{"compound": "LaAg4Sn", "space_group": "F-43m", "system": "point defect Pb_Sn, 12.5% Pb doping", "method": "DFT-r2SCAN", "density of states within about 0.4 eV of the Fermi level [states/eV per atom]": 0.498}